Simulation summary

Crystal, Space group, Case, Method, Remark, Result, measured
MgTiAu₂, "P6₃/mmc, hexagonal", constrained to the MgScAu₂ lattice, r2SCAN+SOC, -, DOS within ~0.2 eV of EF 0.677 states/eV per atom, -
Sc₄InN₂S, "P6̄m2, hexagonal", constrained to the Sc₄InC₂S lattice, LAK, -, calculated band gap Eg 0.0 eV, -
ordered TaSi₀.₅Ge₁.₅, "Cm, monoclinic", -, HSE, -, calculated band gap Eg 0.0 eV, "TaSi0.5Ge1.5 (alloy): band gap 0 eV (metallic, no gap)"
Cu2AgZn, P4mm, -, HISS, -, calculated band gap Eg 0.0 eV, -
Bi₄SOSe₂Cl₄, "Cm, monoclinic", -, LDA, -, hole conductivity effective mass (directional harmonic mean) 0.881 m0, -
NiAuCu2Sn8, I4/mmm, -, SevenNet-l3i5 (machine-learned potential), -, frequency of the lowest Γ-point optical mode (negative values denote imaginary frequencies) 27.60 1/cm, -
Ba₂AlSi₃, "Imm2, orthorhombic", -, GGA-PBEsol, -, frequency of the lowest Γ-point optical mode (negative values denote imaginary frequencies) 94.46 1/cm, -
β-molybdenum monoboride, -, "ε_biax = +1.6% in the (001) plane, all other strains zero", HSE, without LO-TO splitting, maximum zone-center phonon frequency (no LO-TO splitting) 684 1/cm, -
V₆Al₂C, "Immm, orthorhombic", -, GGA-PBEsol, -, heat of formation -0.3 eV atom⁻¹, -
SrLaAg₂Ge₂, "P3̄m1, trigonal", -, r²SCAN, -, ρλ figure of merit for c-axis transport 146.1 10⁻¹⁶ Ω m², -
Y₂CoGa₃, "Cm, monoclinic", constrained to the Y₂CoSn₃ lattice, r2SCAN+rVV10, -, DOS within ~0.2 eV of EF 0.772 states/eV per atom, -
CoC₂N₂S₂, "C2/m, monoclinic", at 1 GPa, PBEsol+DMFT, -, maximum long-time d-shell magnetic moment in the paramagnetic phase 2.766 μB; maximum instantaneous local moment of a d shell 2.825 μB, -
ordered Sc₀.₅Al₀.₅N, "R3m, rhombohedral", at 16 GPa, PET-OMat-S (machine-learned potential), -, volume 12 Å^3/atom, -
LaNiO₃, "Imma, orthorhombic", [010]–[001] shear strain: +2.25%, HSE12s, doubtful: the cell isn't fully relaxed, calculated band gap Eg 0.0 eV, "unstrained LaNiO3 (phase not stated): band gap 0 eV (metallic, no gap)"
LiTaIrAl, "F4̄3m, cubic", "biaxial ε∥ = +1.5%, (001) plane", r²SCAN, without LO-TO splitting, maximum zone-center phonon frequency (no LO-TO splitting) 453 1/cm, -
MgZn₂Cd₄O₇, "Imm2, orthorhombic", -, LDA, -, heat of formation -1.5 eV atom⁻¹, -
RbYS2, P63/mmc, -, r²SCAN, -, static dielectric constant 11, -
Sc₃InAl₂N₆, "P3̄m1, trigonal", -, vdW-DF2, -, heat of formation -1.3 eV atom⁻¹, -
LaNi₂Si₂, "I4/mmm, tetragonal", -, r²SCAN, doubtful; without LO-TO splitting, maximum zone-center phonon frequency (no LO-TO splitting) 334 1/cm, -
IrAsTe, "P2₁3, cubic", -, TPSS, doubtful: it includes the strain energy of another functional's geometry, heat of formation -0.4 eV atom⁻¹, -
ZnZrIrNi, "F4̄3m, cubic", constrained to the MgZrIrNi lattice, r²SCAN, doubtful, net magnetization 0.1 μB/atom, -
Sr₂AlAsO₆, "Fm3̄m, cubic", "ε_[111] = -1%, uniaxial", r²SCAN, -, elastic strain energy 1.354 meV/atom; uniaxial stress σ (positive in tension) -4.068 GPa, -
Ca2Rh3Li, R-3m, -, GGA-PBEsol, -, single-crystal elastic constant C13 44.43 GPa; single-crystal elastic constant C33 134.5 GPa; single-crystal elastic constant C44 25.44 GPa; largest local magnetic moment (spin contribution) 0.260 μB; Hill-averaged Poisson ratio 0.350; longitudinal wave velocity of the polycrystalline aggregate 4.677 km s⁻¹, -
Li2TaNb5O16, P1, -, r²SCAN, -, hole conductivity effective mass (directional harmonic mean) 1.953 m0; highest zone-center phonon frequency of the computed cell 894.3 1/cm; mixing energy relative to LiTa₃O₈ and LiNb₃O₈ in the C2/c structure 1.970 meV/atom, -